Calculated properties

Compound	Symmetry	System	Theory	Remark	Result
Ti2TaRu4Al	R3m	Sc substituting for Ta, 1 in 4	PBEsol	-	density of states N(E) averaged over approximately E$_{F}$ ± 0.4 eV 0.376 states/eV per atom
Al$_{2}$LaY$_{4}$	R$\bar{3}$m, #166	(10$\bar{1}$1)-oriented surface, 13.5 Å slab	r2SCAN+SOC	doubtful: it includes the strain energy of another functional's geometry	surface formation energy 1.0 J/m^2
Si$_{3}$TiWZr$_{3}$	P$\bar{6}$c2, #188	scandium substituting for titanium, site fraction 1/4	r2SCAN	-	density of states N(E) averaged over approximately E$_{F}$ ± 0.4 eV 0.556 states/eV per atom
InGaNAs	Pmm2	neutral In vacancy, 32-atom cell, from the pure elements	TM	doubtful: it includes the strain energy of another functional's geometry	energy of formation 0.6 eV
ordered Hf$_{0.75}$Ti$_{0.25}$SSe	Pm, #6	nanosheet, 1-layer slab	r2SCAN+rVV10	-	ionisation energy 6.0 eV
HfZr7S4	P-3m1	middle pair	HSE06	doubtful: it includes the strain energy of another functional's geometry	E(pair) − E(isolated defects) 0.000 eV
Cu$_{2}$In	Cmcm, #63	-	r2SCAN	-	calculated band-gap energy 0.0 eV
ClFHfO$_{6}$P$_{2}$	P3m1, #156	-	SevenNet-0+D3(BJ) (machine-learned potential)	-	formation energy from the elements -2.6 eV atom⁻¹
AsCsH	C2/m, #12	silicon substituting for arsenic, site fraction 1/12	HISS	-	calculated widest gap in the density of states around E$_{F}$ 1.272 eV; calculated ε(lowest unoccupied) − ε(highest occupied) 1.272 eV; total magnetic moment per cell 1 μ_B; largest on-site spin moment 0.065 μ_B
Cu$_{2}$SeSnTe$_{2}$	Cmc2$_{1}$, #36	-	SCAN	-	density of states N(E) averaged over approximately E$_{F}$ ± 0.4 eV 0.264 states/eV per atom
ilmenite-type zinc tin trioxide	-	arsenic substituting for tin, site fraction 1/8	r2SCAN+rVV10	-	energy of substitution 2.9 eV
NbPd	P4/mmm, #123	(101)-oriented surface, 13.8 Å slab	HSE06	-	density of states N(E) averaged over approximately E$_{F}$ ± 0.2 eV 0.624 states/eV per atom
CoNi$_{2}$Pt$_{3}$	Cmmm, #65	(010)-oriented surface, 5.7 Å slab	PBEsol+SOC	-	surface formation energy 2.5 J/m^2
Pb2Sn4ZnHgSe8	C2/m	-	vdW-DF2	doubtful: it includes the strain energy of another functional's geometry	formation energy from the elements -0.3 eV atom⁻¹
CuSr	P6$_{3}$/mmc, #194	-	PBEsol	doubtful	density of states N(E) averaged over approximately E$_{F}$ ± 0.4 eV 0.575 states/eV per atom
CGe$_{5}$Sn$_{6}$	P1, #1	phosphorus substituting for germanium (site 5 of 5), site fraction 1/10	PBEsol	-	energy of substitution 0.1 eV